First-principles data

PBEsol predicts that the (110) surface of HfAuIn in I4/mmm (9.5 Å film) has a work function of 4.39 eV. LDA predicts that the (100) face of Al8In in I4/mmm, No. 139 (4.4 Å slab) has a work function of 4.33 eV.